When Si: silicon with 2 N, 1 Si and 1 H added, in charge state +1, structure 419e4c is calculated with PBEsol, the net change in energy since the start is -1.29 eV.